Computed values

In2GaSbAs2 (P3m1), neutral Sb vacancy (next to 3 Ga and 1 In), 36-atom cell | DFT (PBE) (remark: doubtful) | net spin moment of the cell 1 μB
PdSr$_2$O$_3$ (Immm), Fe substitutional on Pd, 1 in 5 | DFT (PBEsol) (remark: doubtful: the moment doesn't fit the electron count, so bands are partly filled on this k-mesh) | net spin moment of the cell 3.778 μB | largest spin moment on one atom 2.490 μB
Ge$_3$Si$_3$N$_8$ (Pm), neutral Ge vacancy defect (site 1 of 3), 28-atom cell | mBJ | net spin moment of the cell 4 μB | largest spin moment on one atom 0.621 μB
La2Sn2O7 (Fd-3m), neutral O vacancy (next to 4 La), 44-atom cell | DFT (PBE) (remark: doubtful) | net spin moment of the cell 0.107 μB | largest spin moment on one atom 0.012 μB
Sc$_3$LaN$_4$ (Cmmm), neutral N vacancy defect (next to 2 La and 4 Sc), 32-atom cell | r2SCAN meta-GGA | net spin moment of the cell 1.027 μB | largest spin moment on one atom 0.037 μB
Na$_3$Cl$_2$Br (P$\bar{6}$m2), neutral Na vacancy defect (next to 6 Cl), 24-atom cell | DFT-LDA (remark: doubtful: the moment doesn't fit the electron count, so bands are partly filled on this k-mesh) | net spin moment of the cell 0.566 μB | largest spin moment on one atom 0.098 μB
monoclinic ZrO$_2$ (P2$_1$/c), H substitutional on O (3-fold site), 1 in 16 | DFT (PBEsol) (remark: doubtful) | net spin moment of the cell 0.171 μB | largest spin moment on one atom 0.032 μB
Pb2SnI6 (P-3m1), Se substituting for I (site 1 of 3), 1 in 24 | HSEsol | net spin moment of the cell 1 μB | largest spin moment on one atom 0.286 μB